DFT results

compound, symmetry, case, method, remark, result
the Al adatom on Al-terminated C2/m CuAl(11-1), -, "top atoms shifted to the lowest form found in the cut's own cell, cell with β = 125°", RPBE + transition-state theory with r2SCAN vibrations, "the same calculation in r2SCAN missed its lab check on pure metals' adatoms; a lower path may exist; another, rearranged cut of this plane is lower; this form of the face wouldn't be stable in equilibrium", "log₁₀(D⊥ / cm² s⁻¹) of the defect at 300 °C, perpendicular to [1-10] -8.4"
Si vacancy on Mo/Si-terminated A15 Mo3Si(100), -, "ideal cut, lowest-energy termination", RPBE + transition-state theory with r2SCAN vibrations, the same calculation in r2SCAN missed its lab check on pure metals' adatoms; a lower path may exist, "defect diffusion coefficient at 300 °C along the faster of two perpendicular surface axes (log10 of the value in cm²/s) -22.0; log₁₀(δD_s in cm³/s) at 100 °C (faster of two orthogonal surface directions, stoichiometric crystal) -77.5; log₁₀(δD_s in cm³/s) at 300 °C (faster of two orthogonal surface directions, stoichiometric crystal) -52.9; log₁₀(δD_s in cm³/s) at 400 °C (faster of two orthogonal surface directions, stoichiometric crystal) -46.0"
the Rh adatom on Rh/Si-terminated MnP-type RhSi(101), -, top atoms shifted to the lowest form found in the cut's own cell, RPBE + transition-state theory with r2SCAN vibrations, the same calculation in r2SCAN missed its lab check on pure metals' adatoms, "log10 of the surface-defect hopping diffusivity in cm²/s at 300 °C, parallel to [010] -13.4; log₁₀ δD (surface mass transport, cm³/s, 100 °C, along [010], stoichiometric) -40.2; log₁₀ δD (surface mass transport, cm³/s, 300 °C, along [010], stoichiometric) -29.7; log₁₀ δD (surface mass transport, cm³/s, 400 °C, along [010], stoichiometric) -26.7"
nickel monosilicide, "Pnma, #62", Si_Ni–V_Ni defect complex, r2SCAN + transition-state theory with r2SCAN vibrations, this method missed its lab check on diffusion in compounds; a lower path may exist, "log10(D_defect,c / cm² s⁻¹) at 300 °C -21.3"
Ru, P63/mmc, Ru vacancy, r2SCAN + transition-state theory with r2SCAN vibrations, "this method missed its lab check on diffusion in compounds, but not in pure metals", log10 of the defect diffusivity in the basal plane in cm²/s at 300 °C -21.8
tantalum trialuminide, "I4/mmm, #139", "Ta_Al–V_Al defect complex, D022 structure", r2SCAN + transition-state theory with r2SCAN vibrations, this method missed its lab check on diffusion in compounds, log10 of the defect diffusivity in the basal plane in cm²/s at 300 °C -15.9
"aluminum adatom on a (001)-oriented, Al/Hf-terminated surface of CrB-structure HfAl", -, ideal cut, r2SCAN + transition-state theory with r2SCAN vibrations, this method missed its lab check on pure metals' adatoms; uses lower magnetic states in which it wasn't relaxed; this ideal face wouldn't be stable in equilibrium, "log₁₀(D⊥ / cm² s⁻¹) of the defect at 300 °C, perpendicular to [100] -15.7"
Si vacancy on the Lu/Si-terminated (001) surface of CrB-type LuSi, -, ideal cut, RPBE + transition-state theory with r2SCAN vibrations, the same calculation in r2SCAN missed its lab check on pure metals' adatoms; this ideal face wouldn't be stable in equilibrium, "log₁₀(D⊥ / cm² s⁻¹) of the defect at 300 °C, perpendicular to [100] -18.5; log10 surface mass diffusivity δD [cm³/s], stoichiometric crystal, across [100], 100 °C -48.7; log10 surface mass diffusivity δD [cm³/s], stoichiometric crystal, across [100], 300 °C -34.8; log10 surface mass diffusivity δD [cm³/s], stoichiometric crystal, across [100], 400 °C -31.0"